First-principles data

Calculations on NiCo4Te4 in P-1 with r2SCAN yield a density of 7.84 g/cm3, an E_hull (compound itself excluded from the hull) of 155 meV per atom, a cohesive energy of the solid of 3.61 eV atom⁻¹ and a DOS(EF) of 0.82 per eV per atom.
Calculations on V(Ca) (q = 0) in Ca2SnTe3 in No. 139 (Ca-rich) with r2SCAN yield an energy of formation of 3.70 eV.
With r2SCAN, we obtain for Au3La3Sb4 in No. 220 a modulus of rigidity (G) of 40 GPa and a Young's modulus of elasticity of 102 GPa.
Calculations on Ge4Se4Te3 in No. 147 with r²SCAN+rVV10 yield a density of 5.36 g/cm3, an E_hull (compound itself excluded from the hull) of 73 meV per atom and a cohesive energy of the solid of 3.26 eV atom⁻¹.
Calculations on AlIn2Mg3P3Se3 in No. 31 with derived from a search for surface states (r²SCAN+rVV10) yield a semilocal Eg(surface)/Eg(bulk) of 98 %.
Calculations on the (111) CsH2RbSSe surface in No. 6 with r²SCAN+rVV10 yield a surface energy per unit area of 0.19 J/m2.
Calculations on CsDyMgSe3 in Cmcm with r²SCAN+rVV10 yield a B0 of 27 GPa.
With r2SCAN, we obtain for GaNiSm in No. 62 a ΔHf of -0.62 eV atom⁻¹.
Calculations on F2SeZn2 in No. 115 with r²SCAN+rVV10 yield an atomic volume of 20.2 A^3/atom.
With r²SCAN+rVV10, we obtain for Br4CdSn in No. 12 a magnetic moment per atom of 0.00 μB per atom.
Calculations on the (021) CoFeGe2 surface in No. 4 with r2SCAN yield a surface energy per unit area of 1.26 J/m2.
With r2SCAN, we obtain for the (110) FeIr2Ti surface in No. 225 a surface energy per unit area of 1.98 J/m2.
With r²SCAN+rVV10, we obtain for the (010) Br3CsIn surface in No. 14 (against: TiO2) (remark: about 0.8 eV less on a face of like energy) an ionization potential (semilocal DFT) of 5.41 eV and a depth of the conduction band minimum below the vacuum level in semilocal DFT of 4.32 eV.
Calculations on Be7Li2Nb2O11 in No. 156 with HSE06 yield a calculated direct gap Eg^dir of 2.90 eV and a calculated band gap including spin-orbit coupling of 2.65 eV.
With the study of a defect (r²SCAN+rVV10, against HSE06's band edges, with one trapped carrier's self-interaction removed), we obtain for Si on P's site in Al13AsP10S3 in P3 a defect formation energy for a midgap Fermi level, minimized over the allowed atomic chemical potentials of 0.84 eV.
With r2SCAN, we obtain for BaB5C2N2H3 in No. 8 a density of 3.12 g/cm3, an E_hull (compound itself excluded from the hull) of 44 meV per atom and a cohesive energy of the solid of 5.65 eV atom⁻¹.